Pd2Ag5 in C2/m | DFT-r2SCAN | elastic constant (C46) 0.0 GPa
RbBeCrTe₃ in Cmcm | r²SCAN+rVV10 | magnetic moment 0.50 μB/atom
Mn2PtS6 in C2/m | r²SCAN+rVV10 shifted to the HSE06 gap | refractive index at long wavelengths 3.64 | electronic permittivity 13.3 | refractive index at 589 nm 4.17 | birefringence at long wavelengths 0.767 | birefringence at 589 nm 1.486 | onset of direct absorption at 1 per μm 1.41 eV
CsBe2VCl8 in R-3 | r²SCAN+U+rVV10 | energy above hull 39 meV/atom | density 2.89 g/cm³
Mg2Pd8Si in Immm | DFT-r2SCAN | formation energy -0.51 eV/atom
Sr₂InUO₆ in P2₁/c | r²SCAN+U shifted to the HSE06 gap | refractive index at 589 nm (at 18° from c) 1.98 | refractive index at 589 nm (along b) 1.99 | refractive index at 589 nm (at 17° from a) 2.00
Ra₃Np₂N₆ in I4/mmm | DFT-r2SCAN | nearest neighbours (Np–N) 1.98 Å | nearest neighbours (Ra–N) 3.01 Å
NiSO₄ in Pmn2₁ | r²SCAN+U | bulk over shear modulus 1.71 | longitudinal sound speed 6.42 km/s | transverse sound speed 3.68 km/s | mean sound speed 4.08 km/s | Debye temperature 556 K | minimum lattice thermal conductivity 1.6 W/(m K)